Calculated properties

- As2Se3 [No. 12], -1.5% [010] uniaxial strain, lateral dimensions fixed: HSE06+D3(BJ) (remark: without LO-TO splitting) highest Γ-point phonon frequency 267 cm^-1
- CaPdCu [Imma]: rev-vdW-DF2 (remark: doubtful: it includes the strain energy of another functional's geometry) formation energy -0.52 eV/atom
- HfSnTe6Zr [No. 149]: optB88-vdW computed band gap Eg 0.00 eV
- InN2Sc [No. 8]: HISS computed band gap Eg 3.25 eV